ordered IrBiTe₀.₇₅S₀.₂₅ (space group R3) | MS2 (remark: doubtful: it includes the strain energy of another functional's geometry) | enthalpy of mixing ΔH_mix from the P213 end members IrBiTe and IrBiS 39.35 meV per atom